DFT results

The etch step (*NH)SiF3 + HCl(g) → *NH2 + SiClF3(g) (HCl breaking the last Si-N back bond) on single-silanol-terminated (101) surface of α-cristobalite SiO<sub>2</sub> with a hydroxyl density of 4.9 nm⁻² (1.63 nm² cell) was studied in rev-vdW-DF2//r²SCAN+rVV10 (remark: r2SCAN+rVV10 missed its lab check on barriers; a higher saddle may lie on the way; the reference surface relaxed to a lower form; the saddle covers only a later part of the step; the saddle covers only part of the step), where its reverse barrier (from the adsorbed products) equals 0.13 eV.